{"compound": "gaseous AsH(NEtMe)2", "system": "name: bis(ethylmethylamino)arsine", "method": "binary-encounter-Bethe (BEB) theory on Hartree-Fock orbitals with an ωB97M-V threshold", "remark": "this method missed its lab check", "peak total electron-impact ionization cross section [Å²]": 24.6}
{"compound": "hydroxylated α-Al2O3(0001), with 15.3 bridging OH per nm²", "system": "reaction O-H* + O-Zr(NEtMe)3* → (O)2Zr(NEtMe)2* + HNEtMe (later ligand exchange; following O-H* + Zr(NEtMe)4 → O-Zr(NEtMe)3* + HNEtMe; the grafted Zr is bonded to one O and two OH of the surface), 1.37 nm² cell", "method": "r2SCAN+rVV10", "remark": "charges from the smooth valence density", "Bader charge of the reacting Zr atom at the transition state [e]": 2.53, "Bader charge of the reacting N atom at the transition state [e]": -1.25}